According to PBEsol (partly with r2SCAN force constants) + T-matrix, a vacancy on Al's site in zinc-blende AlAs (F-43m) (charge -3) (remark: not checked against measurements; the defect's scattering is probably a little low; a charged defect's resonance can depend on the cell's size; the change in the bonds probably reaches beyond the atoms calculated; a lower structure may have been missed; this charge state may not be the stable one) has a lowest resonant phonon-scattering frequency, sharp or broad, from the scattering phase shifts of 3.2 THz.

At the HSE06 (partly with r2SCAN force constants) + T-matrix level, silicon-site indium in 3C-SiC (F-43m, No. 216) (q = -1) (remark: not checked against measurements; the defect's scattering is probably a little low; a charged defect's resonance can depend on the cell's size; from a small supercell, whose images affect the defect strongly) shows a lowest resonant phonon-scattering frequency, sharp or broad, from the scattering phase shifts of 4.5 THz.

At the r2SCAN + T-matrix level, Ge on Zr's site in monoclinic ZrO2 (P21/c) (neutral) (remark: not checked against measurements; the host's anharmonic force constants fit less well than usual) shows a lowest resonant phonon-scattering frequency, sharp or broad, from the scattering phase shifts of 8.2 THz.

At the HSE06 (partly with r2SCAN force constants) + T-matrix level, oxygen-site arsenic in wurtzite BeO (P6_3mc, No. 186) (charge state q = 0, spin S = 1/2) (remark: not checked against measurements; leaves out scattering by the defect's spin or reorientation; from a small supercell, whose images affect the defect strongly) shows a lowest resonant phonon-scattering frequency, sharp or broad, from the scattering phase shifts of 4.3 THz.

According to PBEsol (partly with r2SCAN force constants) + T-matrix, oxygen in an interstitial position in wurtzite GaN (q = -2) (remark: not checked against measurements; the defect's scattering is probably a little low; a charged defect's resonance can depend on the cell's size) has a lowest resonant phonon-scattering frequency, sharp or broad, from the scattering phase shifts of 3.6 THz.

According to r2SCAN + T-matrix, gallium-site cadmium in zinc-blende GaAs (q = -1) (remark: not checked against measurements; the defect's scattering is probably a little low; a charged defect's resonance can depend on the cell's size) has a lowest resonant phonon-scattering frequency, sharp or broad, from the scattering phase shifts of 1.7 THz.

According to PBEsol (partly with r2SCAN force constants) + T-matrix, oxygen-site nitrogen in corundum-type Ga2O3 (q = -1) (remark: not checked against measurements; the defect's scattering is probably a little low; a charged defect's resonance can depend on the cell's size) has a lowest resonant phonon-scattering frequency, sharp or broad, from the scattering phase shifts of 7.9 THz.

At the r2SCAN + T-matrix level, magnesium-site cobalt in MgO (Fm-3m, No. 225) (q = +1) (remark: not checked against measurements; the defect's scattering is probably a little low; a charged defect's resonance can depend on the cell's size) shows a lowest resonant phonon-scattering frequency, sharp or broad, from the scattering phase shifts of 14 THz.

At the PBEsol (partly with r2SCAN force constants) + T-matrix level, Mn on C's site in C (Fd-3m) (charge +1, 2 unpaired electrons) (remark: not checked against measurements; leaves out scattering by the defect's spin or reorientation; from a small supercell, whose images affect the defect strongly) shows a lowest resonant phonon-scattering frequency, sharp or broad, from the scattering phase shifts of 6.7 THz.

According to HSE06 (partly with r2SCAN force constants) + T-matrix, tin-site magnesium in cassiterite (SnO2) (q = -1, 1 unpaired spin) (remark: not checked against measurements; the defect's scattering is probably a little low; a charged defect's resonance can depend on the cell's size; leaves out scattering by the defect's spin or reorientation; the change in the bonds probably reaches beyond the atoms calculated) has a lowest resonant phonon-scattering frequency, sharp or broad, from the scattering phase shifts of 3.2 THz.

At the PBEsol (partly with r2SCAN force constants) + T-matrix level, In on Si's site in beta-Si3N4 (P63/m) (charge -1) (remark: not checked against measurements; the defect's scattering is probably a little low; a charged defect's resonance can depend on the cell's size; this method makes the pure crystal's conductivity far too high) shows a lowest resonant phonon-scattering frequency, sharp or broad, from the scattering phase shifts of 3.4 THz.

According to PBEsol (partly with r2SCAN force constants) + T-matrix, iron in an interstitial position in bixbyite In2O3 (defect charge +2, spin magnetic moment 4 μB) (remark: not checked against measurements; the defect's scattering is probably a little low; a charged defect's resonance can depend on the cell's size; leaves out scattering by the defect's spin or reorientation; rough, as an atom is too loosely held to be harmonic) has a lowest resonant phonon-scattering frequency, sharp or broad, from the scattering phase shifts of 1.1 THz.